Calculated properties

Q: What does DFT-PBEsol give for a neutral Ag vacancy in NbAgIn2 in P4/mmm (simulation box of 32 atoms)?
A: The density of states within about 0.4 eV of the Fermi energy is 0.391 states/eV per atom.

Q: What does DFT (r2SCAN) give for Mn5Si3 in P6_3/mcm?
A: The density of states within about 0.4 eV of the Fermi energy is 0.926 states/eV per atom.

Q: What does hybrid DFT (HSE06) give for orthorhombic UB2C?
A: The density of states within about 0.4 eV of the Fermi energy is 0.618 states/eV per atom.

Q: What does HISS give for S substituting for P in Rh3P2 in C222 (1 in 12)?
A: The density of states within about 0.4 eV of the Fermi energy is 0.291 states/eV per atom.

Task: estimate the vdW-DF-C09 result for Ir3Rh2 in I4/mmm.
Answer: density of states within about 0.4 eV of the Fermi energy 1.121 states/eV per atom

Q: What does r2SCAN+SOC give for Sr3Li2AuSn3 in R32?
A: The density of states within about 0.4 eV of the Fermi energy is 0.293 states/eV per atom.

Q: What does hybrid DFT (HSE06) give for Mg14GaSn in P4/mmm?
A: The density of states within about 0.4 eV of the Fermi energy is 0.353 states/eV per atom.

Q: What does rev-vdW-DF2 give for a neutral Sr vacancy in ordered Sr0.5Ca1.5Zn in P4mm (simulation box of 24 atoms)?
A: The density of states within about 0.4 eV of the Fermi energy is 0.906 states/eV per atom.